Computed values

| crystal | space group | system | method | remark | result |
|---|---|---|---|---|---|
| HCOO* → CO2* + H* on Ru(10-15) | - | - | r²SCAN+rVV10//rev-vdW-DF2 | not checked against measurements | ΔE_rxn (species adsorbed separately) -0.01 eV |
| gaseous MoCpBr | - | name: bromo(cyclopentadienyl)molybdenum | B2GP-PLYP-D3(BJ)//ωB97X-D3(BJ) | the singlet is spin-contaminated, so the true gap is probably about twice this | singlet energy relative to the triplet (without ZPE) 0.25 eV |
| gas-phase reaction MoI3 → MoI2 + I | - | - | ωB97M(2)//PBE0-D3(BJ) | not checked against measurements | ΔH_298K of reaction 257.1 kJ/mol |
| HfZrO4 | Pc | Mg on Hf's site, polar orthorhombic phase, Hf and Zr in alternate (001) planes, charge -1, spin 1/2, about C1 symmetry, nucleus: O with 1 Hf at 2.06 Å and 2 Zr at 2.06 to 2.16 Å, 2.83 Å from the atom with the most spin | HSE06 hybrid DFT | - | integrated p spin density inside the atomic PAW sphere 0.015 electrons |
| ZnInGaO4 | R3m, rhombohedral | tantalum at the gallium position (TaGa) | DD-RSH-CAM | - | minimum Ta–O interatomic distance in charge state +2 1.88 Å; off-center displacement of Ta (charge state +2) 0.01 Å |
| gaseous AlMe2(SiH3)⁻ | - | doublet, anion of: dimethyl(silyl)aluminium | ωB97X-D3(BJ) | - | Hirshfeld charge of the aluminum atom 0.06 e; Hirshfeld charge q(CH3) of each methyl ligand -0.33 e; Hirshfeld partial charge on the silyl ligand -0.39 e; Hirshfeld Nα − Nβ for the Al atom 0.71; spin population (Hirshfeld) of each Me ligand 0.07; Hirshfeld spin population on the SiH₃ ligand 0.14 |
| a-Al2O3 slab with 7.2 surface OH per nm² | - | reaction [C4H12NSi]* + Ru(tmm)(CO)3 → [C4H12NSi]Ru(tmm)(CO)2* + CO (Ru(tmm)(CO)3 = tricarbonyl(trimethylenemethane)ruthenium) at a full inhibitor layer of bis(dimethylamino)dimethylsilane (bound by SiMe2(NMe2)2 + H* → SiC4H12N* + C2H7N; 1.8 per nm²), 1.11 nm² cell | HSE06-D3(BJ)//r²SCAN+rVV10 | not checked against measurements; one patch of a glass that a learned potential made; the slab has a lower form | E(adsorbed products) − E(separated reactants) 0.95 eV; E(separated products) − E(separated reactants) 0.95 eV |
| tausonite (SrTiO3) | - | ruthenium at the titanium position (RuTi), with the pure elements as reservoirs | HSE06 hybrid DFT | a hybrid suits this metal reservoir poorly; not checked against measurements | formation energy with the Fermi level at midgap 6.52 eV; most stable charge state with the Fermi level at midgap 1 e; formation energy in the +3 charge state with the Fermi level at the valence band maximum 3.86 eV; formation energy in the +2 charge state with the Fermi level at the valence band maximum 4.26 eV; formation energy in the +1 charge state with the Fermi level at the valence band maximum 4.85 eV; formation energy in the 0 charge state with the Fermi level at the valence band maximum 6.81 eV |
| decomposition of adsorbed CCC to adsorbed C2 and adsorbed atomic carbon on Al/Sc-terminated Al3Sc(111) | - | - | rev-vdW-DF2 | this method missed its lab check | forward barrier Ea,fwd, referenced to the adsorbed reactant 1.06 eV |
| Mg3 cluster on W(110) | - | unreacted with the surface | RPBE | the same calculation in r2SCAN+rVV10 missed its lab check; a much lower form may have been missed; the program warned about an electronic state | energy of the heaped or upright form less the flat-lying form 3.04 eV |
| aqueous-phase ligand exchange between [TaF2(OH)3(H2O)] and HF yielding [TaF3(OH)2(H2O)] + H2O | - | - | LC-ωPBE-D3(BJ)/SMD//B3LYP-D4 with no outer waters | not checked against measurements, and ωB97M-V/SMD's mean absolute error on binding constants is 8.1 log units | logarithm of the equilibrium constant (log_10 K) at 25 °C 6.4 |
| tetragonal (P42/nmc) ZrO2 with La on 12.5% of the cation sites and compensating vacancies on 3.12% of the O sites | - | stress-free, one quasi-random Zr28La4O62 cell | GGA-PBEsol | the same calculation in r2SCAN+rVV10 missed its lab check; the polar phase is strongly distorted | energy difference from the polar Pca2_1 phase, E − E(Pca2_1) -30.8 meV per formula unit |
| wurtzite ZnO | P63mc | vacancy of O next to a vacancy of Zn, charge +1, spin 1/2, about C1 symmetry, nucleus: Zn with 4 O at 1.93 to 2.00 Å, 2.0 Å from the atom with the most spin, the lower in isotropic coupling's size of 2 such | HSE06 hybrid DFT | the isotropic part lacks core polarization | zinc-67 hyperfine interaction along the principal axis of weakest coupling -15.3 MHz; middle ⁶⁷Zn A-tensor principal value (ordered by magnitude) -16.8 MHz; zinc-67 hyperfine interaction along the principal axis of strongest coupling -21.0 MHz |
| Si adatom on the Ru/Si-terminated (211) surface of CsCl-type RuSi | - | ideal cut | r2SCAN meta-GGA | not checked against measurements; this ideal face wouldn't be stable in equilibrium | Vineyard frequency prefactor, [01-1] crossing hop 10 THz; imaginary frequency of the transition state across [01-1] (absolute value) 3.4 THz |
| amorphous mixed oxide of indium, gallium and zinc in the atomic proportions 4:1:1 | - | O atom (bonded to 2 In and 1 Ga; 2.99 Å from the defect) at an O vacancy (charge 0; the missing O was bonded to 4 In; nearest metals In at 1.7 Å, In at 1.9 Å, In at 2.4 Å, In at 2.7 Å and In at 3.5 Å) | r2SCAN meta-GGA | such values missed their lab check; a learned potential made the glass | ¹⁷O quadrupolar coupling constant C_Q 4.60 MHz; electric-field-gradient (EFG) asymmetry η 0.49 |
| MoOCl adsorbed on Si-terminated tetragonal MoSi2(112) | - | - | rev-vdW-DF2 | - | adsorption-induced change in zero-point energy 0.05 eV; q_ads (Bader) -0.93 e; work function change upon adsorption at one adsorbate per 1.24 nm² 0.45 eV; highest harmonic vibrational frequency of the adsorbate 611 cm⁻¹ |